Simulation summary

formula  symmetry  functional  remark  bulk modulus K [GPa]
Ca3InGa  Cmcm  PBEsol  -  31
Hg3ZnSe2Te2  R3m  PBEsol  -  47
Zn4SSe2Te  Amm2  PET-OMAD-S (machine-learned potential)  -  60
IrCoGe2  Fm-3m  PBEsol  -  199
Ga2Al2Sb3P  Pm  SevenNet-0 (machine-learned potential)  -  50
VGa3  I4/mmm  PBEsol  -  130
Ca3RhSn3  C2/m  PET-OMat-S (machine-learned potential)  -  47
Ca2OS  Pmmn  PBEsol  -  73
BaSrAu4  Immm  PET-OMat-S (machine-learned potential)  -  45
MnFe2Co2  P3m1  MEAM (force field)  -  183
Hf2Sn2PtSe10  Cm  rVV10  -  34
CuFeCoGe2  Pmma  PET-OMat-S (machine-learned potential)  -  149
vacancy-ordered double perovskite Rb2ZrCl6  Fm-3m  PBEsol  -  13
Rb4CuAu3O8  Cm  MACE-MPA-0 (machine-learned potential)  -  32
Zn4TeSe3  I4mm  r2SCAN+rVV10  -  25
Ta5Fe  P4/mmm  EAM (force field)  -  173
FeNi7  P-6m2  PET-OMat-S (machine-learned potential)  -  177
Ge2SnSiO8  P-1  rigid-ion Morse (force field)  -  270
Hg8Zn4Se6Te3S3  Cm  PET-MAD-S 1.6 (machine-learned potential)  -  45
ScAu5  P-62m  PBEsol  -  153
Ni3CuSn3  Cm  PBEsol  -  117
BaCuSn  C2/m  LDA  -  38
FeCo5Ga6  Immm  PBEsol  -  203
TaW2Mo  Immm  PBEsol  -  285
Hf2GeN  P63/mmc  PBEsol  -  182
Cs2I3Br  Cm  PET-OMAD-S (machine-learned potential)  -  8
MgBeZnTe3  P3m1  MACE-MPA-0 (machine-learned potential)  -  51
Nb2W3Si3C8  P3m1  HSEsol  -  235
Nb2Sn3  Cmce  PBEsol  -  124
In3GaP3Sb  Amm2  PBEsol  -  62
Rb2VSe5  C2  MACE-MPA-0 (machine-learned potential)  not the ground state  13
Ca2ZrPbO6  R3  HSE06  -  144